{"compound": "Sn₂SSe₃", "system": "two-dimensional (2D) nanosheet", "method": "PW91", "average electron effective mass [m₀]": 0.32}
{"compound": "monoclinic Lu₄GaNbO₁₀", "space_group": "Cc, no. 9", "method": "PBE", "volume [Å3/atom]": 15}